{"formula": "Ag2HgSnTe2Se2", "sg": "C2", "xc": "r2SCAN+rVV10", "density [g/cm³]": 6.53, "energy above competing phases [meV/atom]": 39, "cohesive energy [eV/atom]": 2.82}
{"formula": "Gd6O12W", "sg": "R-3", "xc": "r2SCAN+rVV10", "largest atomic moment [μB]": 6.82, "magnetisation [T]": 0.00, "lead of parallel spins over the best other order [meV per magnetic atom]": -5}
{"formula": "Cu2SSiTe3Zn", "sg": "P1", "xc": "HSE06", "calculated band gap [eV]": 1.48}
{"formula": "AgMo7Se16", "sg": "Cm", "xc": "r2SCAN+rVV10", "volume [Å³ per atom]": 21.1}
{"formula": "KP2SbSe6 (10-1) surface", "sg": "P21", "xc": "r2SCAN+rVV10", "ionization energy [eV]": 5.80}
{"formula": "bismuth tantalate (BiTaO4)", "sg": "Pbcn", "case": "(110) slab", "xc": "band alignment in G0W0 (on r2SCAN's bands)", "ionisation energy by G0W0 [eV]": 6.85, "electron affinity by G0W0 at the most stable face [eV]": 2.35}
{"formula": "Ga2GdPt", "sg": "Cmcm", "xc": "r2SCAN", "formation energy [eV per atom]": -0.97}
{"formula": "Cu3PS2Se2", "sg": "Pmn21", "xc": "r2SCAN", "formation energy [eV per atom]": -0.27}
{"formula": "Se4TiZr", "sg": "P2/m", "xc": "optB86b-vdW", "formation energy [eV per atom]": -1.24}
{"formula": "Ta3In", "sg": "P4/mmm", "case": "(001) surface", "xc": "RPBE", "adsorption energy of OH by RPBE [eV]": -1.28, "adsorption energy of OOH by RPBE [eV]": 3.38, "adsorption energy of OH less that of OOH by RPBE [eV]": -4.652}
{"formula": "CsAlO2", "sg": "Fd-3m", "xc": "PBEsol", "magnetic moment [μB per atom]": 0.00}
{"formula": "eta-Cu2OTi4", "xc": "r2SCAN", "density [g/cm³]": 6.02, "energy above competing phases [meV/atom]": -37, "cohesive energy [eV/atom]": 5.17, "states at Fermi level [per eV per atom]": 0.57}
{"formula": "Hf2Se3", "sg": "Cc", "xc": "r2SCAN+rVV10", "bulk modulus [GPa]": 79}
{"formula": "Zn2NiTeO6", "sg": "C2/c", "xc": "r2SCAN+U", "remark": "the magnetic order is undecided", "magnetic moment [μB per atom]": 0.20}
{"formula": "N2SnTi3 (10-12) surface", "sg": "P63/mmc", "xc": "r2SCAN", "surface energy [J/m²]": 1.29}
{"formula": "monoclinic zirconium molybdate", "sg": "C2/c", "xc": "r2SCAN", "depth of the self-trapped hole's level [eV]": 1.62, "hole self-trapping energy [eV]": 0.527}